[PBE] Li3Ti2Zn3 (P4mm): heat of formation = 0.1 eV/atom
[WC] Hf3ZrSe8 (Cmmm, #65) (remark: doubtful: it includes the strain energy of another functional's geometry): heat of formation = -1.0 eV/atom
[WC] TiCoBi (F-43m): heat of formation = -0.2 eV/atom
[PET-OMat-S (machine-learned potential)] Nb4VN5 (P-6m2, #187): heat of formation = -1.1 eV/atom
[PET-OMat-S (machine-learned potential)] MnFe2Pd3 (P2/m, #10): heat of formation = -0.1 eV/atom
[PBE] chalcopyrite CuAlS2: heat of formation = -0.8 eV/atom
[WC] LaYAl2O6 (Imm2): heat of formation = -3.5 eV/atom
[PET-MAD-S 1.6 (machine-learned potential)] ScInN2 (P3m1, #156): heat of formation = -1.0 eV/atom
[PBEsol] TiV2NbO8 (Pm, #6): heat of formation = -2.6 eV/atom
[PBE] CdHgMg3Se5 (Imm2, #44): heat of formation = -0.9 eV/atom
[LAK] InGaP2 (P4/mmm) (remark: doubtful: it includes the strain energy of another functional's geometry): heat of formation = 0.3 eV/atom
[rSCAN] HfSiN2 (P-6m2, #187) (remark: doubtful: it includes the strain energy of another functional's geometry): heat of formation = -0.5 eV/atom